Simulation summary

| formula | system | functional | remark | electronic reaction energy [eV] | reaction free energy with each gas at 1 bar (200 °C) [eV] | reaction free energy with each gas at 1 bar (300 °C) [eV] | reaction free energy with each gas at 1 bar (400 °C) [eV] |
|---|---|---|---|---|---|---|---|
| reaction Mo(acac)3(g) + 3/4 (CH3)2NNH2(g) → Mo(s) + 3/4 CH3NCH2(g) + 45/8 C2H4(g) + 3 CO2(g) + 3/4 HCN(g) | acac: acetylacetonate | optB88-vdW//rev-vdW-DF2 | this method missed its lab check, putting depositions too far uphill | 5.87 | -1.00 | -2.30 | -3.58 |
| reaction Ir(MeCp)(chd)(g) + 12 (CH3)2NNH2(g) → Ir(s) + 12 CH3NCH2(g) + 12 HCN(g) + 39/2 H2(g) | chd: 1,3-cyclohexadiene | optB88-vdW//rev-vdW-DF2 | this method missed its lab check, putting depositions too far uphill | 19.63 | -7.44 | -11.89 | -16.40 |